DFT results

crystal	symmetry	system	method	remark	result
Na2ZnTiTe4	#82	-	PET-OMat-S (machine-learned potential)	-	lowest zone-center optical phonon frequency (negative if imaginary) 33.62 1/cm
Cr3Si-type V3Ge	-	-	TM	-	density of states within about 0.2 eV of the Fermi energy 1.478 states/eV per atom
CoNi3GeSi3	#146	+3% biaxial strain in the (0001) plane	PBEsol	-	atomic volume 11.6 Å3/atom
C2H4O2	Pna21	-	rVV10	doubtful	reciprocal of the direction-averaged inverse hole effective mass 4.225 m0
IrCu5	#155	-2.25% biaxial strain in the (10-10) plane, other dimensions held	PBEsol	-	computed Eg 0.00 eV
Nb2CoSb	#11	-	r²SCAN	-	computed Eg 0.00 eV
bismuth oxysulfide (Bi2O2S)	#58	+0.5% biaxial strain in the (100) plane	r2SCANh	-	computed smallest valence-to-conduction band gap at the same k-point 2.174 eV
K2GaH5	P4/mmm	-	HSE06	-	bulk modulus 21 GPa